Computed values

formula  symmetry  case  method  result
CdO2Sn  #129  -  optB88-vdW  hole conductivity effective mass (directional harmonic mean) 0.870 m₀
GaN3ScY  #8  (001) biaxial strain, ε = -2%  DFT (PBEsol)  hole conductivity effective mass (directional harmonic mean) 0.325 m₀; E(ε) − E(0) 11.88 meV per atom; average in-plane normal stress (+ tensile, − compressive) -8.113 GPa
ordered Sn0.2Si0.8C  #156  (0001) biaxial strain, ε = +1.5%  vdW-DF-C09  hole conductivity effective mass (directional harmonic mean) 0.576 m₀
GeC (germanium carbide)  #166  at a pressure of 3 GPa  PBE+D3(BJ)  hole conductivity effective mass (directional harmonic mean) 0.760 m₀